DFT results

Formula	Space group	Case	Method	Remark	Result
RbAu2PSe4	I222	(010) surface, 12.0 Å film	GAM	doubtful: it includes the strain energy of another functional's geometry	surface energy σ 0.1 J m-2
KLiRhF6	P312	(11-20) surface, 7.8 Å film	r2SCAN+D3(BJ)	doubtful: it includes the strain energy of another functional's geometry	surface energy σ 0.9 J m-2
monoclinic YCaO2Cl(010) surface	C2/m, monoclinic	7.9 Å thick	TM	-	ionization energy 5.2 eV
monoclinic Ge2STe(100) surface	P2_1/m, monoclinic	11.5 Å thick	HSEsol+SOC	-	ionization energy 4.8 eV
rhombohedral PtTe	R-3m, rhombohedral	I at the Te position (ITe), substituted fraction x = 1/26	HSE06+D3(BJ)	-	ΔE_sub 0.3 eV
cubic ZnAuY2	Fm-3m, cubic	neutral Zn on the Au site (ZnAu), cell size N_atoms = 32	r2SCAN meta-GGA	-	average displacement of first-nearest-neighbor atoms away from the defect site 0.003 angstrom; maximum host-atom displacement Δr_max 0.041 angstrom
monoclinic Mo2WNbC2	P2_1, monoclinic	neutral interstitial H (H_i), cell size N_atoms = 24	HISS	-	density of states within about 0.4 eV of the Fermi energy 0.359 states/eV per atom
Al2MgSe4	-	In at the Al position (InAl) in a sheet, substituted fraction x = 1/8	SevenNet-0+D3(BJ) (machine-learned potential)	-	ΔE_sub 0.9 eV
tetragonal HfGeTe	P4/nmm, tetragonal	-	DFT (PBEsol)	-	density of states within about 0.2 eV of the Fermi energy 0.210 states/eV per atom
tetragonal ZnLaSi(100) surface	I-4m2, tetragonal	8.5 Å thick	DFT (PBEsol)	-	computed bandgap 0.0 eV
rhombohedral LaBaTe2	R-3m, rhombohedral	P at the Te position (PTe), substituted fraction x = 1/14	PET-OMAD-S (machine-learned potential)	-	ΔE_sub 0.2 eV
orthorhombic ZnHgBeS3	Imm2, orthorhombic	-	HSE06 hybrid DFT	-	computed bandgap 2.3 eV
Al3PSb2	Pm	neutral O interstitial, 48-atom cell	r2SCAN meta-GGA	-	maximum host-atom displacement Δr_max 0.404 angstrom
tetragonal NiRh2Sc	P4/mmm, tetragonal	Fe at the Rh position (FeRh), substituted fraction x = 1/16	DFT (PBEsol)	-	density of states within about 0.4 eV of the Fermi energy 1.067 states/eV per atom; electron spin polarization in an energy window around E_F -0.83 %; total magnetization of the cell 3.386 μ_B; maximum local spin moment 2.708 μ_B
orthorhombic TiScMgS4	Imma, orthorhombic	-	PBEsol+DMFT	-	largest lasting magnetic moment of any d shell in the paramagnetic regime 0.816 μ_B; largest equal-time local magnetic moment of any d shell 1.522 μ_B
rhombohedral GaV2C(11-20) surface	R-3m, rhombohedral	4.4 Å thick	DFT (PBEsol)	-	surface energy σ 2.8 J m-2
rhombohedral Al4Pt2Co	R-3m, rhombohedral	-	PET-OMat-S (machine-learned potential)	-	lowest optical-branch frequency at the BZ center (negative for an imaginary mode) 80.21 cm^-1
Y4P3Se	I4/mmm	neutral P interstitial, 32-atom cell, from the pure elements	PET-OMAD-S (machine-learned potential)	-	formation energy 3.1 eV
tetragonal Au2Zr(100) surface	I4/mmm, tetragonal	7.1 Å thick	r2SCAN+SOC	-	surface energy σ 1.9 J m-2
Cu5In	P-62m	(10-10) surface, 11.9 Å film	DFT-LDA	doubtful: it includes the strain energy of another functional's geometry	surface energy σ 2.2 J m-2
tetragonal AlFe5Mn2(100) surface	I4/mmm, tetragonal	3.9 Å thick	PBEsol+SOC	doubtful	density of states within about 0.2 eV of the Fermi energy 1.199 states/eV per atom; maximum local spin moment 2.498 μ_B; magnitude of the largest atomic orbital magnetic moment 0.061 μ_B
orthorhombic FeSi2	-	Cd at the Si position (CdSi) (site 2 of 2), Cd doping level: 3.12%	DFT (PBEsol)	doubtful: the moment doesn't fit the electron count, so bands are partly filled on this k-mesh	total magnetization of the cell 1.015 μ_B; maximum local spin moment 0.290 μ_B
SrPd2Sb	Pnma	(100) surface, 7.8 Å film	r2SCAN meta-GGA	-	mean nearest-neighbour (NN) spacing 2.757 angstrom; film thickness (nucleus to nucleus) 6.218 angstrom; separation of the closest pair of atoms 2.639 angstrom
TiHg	P4/mmm	-	HSE06 hybrid DFT	doubtful: it includes the strain energy of another functional's geometry	ΔE_f -0.2 eV/atom
trigonal TaHf2S4Se2	P3m1, trigonal	Y at the Ta position (YTa), substituted fraction x = 1/4	HSE06 hybrid DFT	-	density of states within about 0.4 eV of the Fermi energy 0.150 states/eV per atom
bcc V	-	Co on a lattice site (Co_V), substituted fraction x = 1/32	r2SCAN meta-GGA	-	ΔE_sub -0.5 eV
cubic Cu2Ti4O	Fd-3m, cubic	Cr at the Ti position (CrTi) (6-fold site), substituted fraction x = 1/16	r2SCAN meta-GGA	-	ΔE_sub 1.3 eV
CaAuAl	Pnma	neutral Au-on-Ca antisite, 24-atom cell, from the pure elements	HSE06 hybrid DFT	doubtful: it includes the strain energy of another functional's geometry	formation energy 1.3 eV
Ru2Co2CuAl5	P4/mmm	neutral Ru-on-Al antisite (next to 6 Al, 4 Cu and 4 Ru), 40-atom cell, from the pure elements	SOGGA	doubtful: it includes the strain energy of another functional's geometry	formation energy 2.0 eV
monoclinic CrLiBr4	P2/m, monoclinic	freestanding sheet, 2-layer	HISS	-	magnetic moment per atom 0.5 μ_B/atom
tetragonal ZnHf5(110) surface	P4/mmm, tetragonal	4.4 Å thick	MACE-MPA-0 (machine-learned potential)	-	surface energy σ 1.5 J m-2
rhombohedral GaAg2AuLa4	R-3m, rhombohedral	-	DFT (PBEsol)	-	cell volume per atom 26 A^3/atom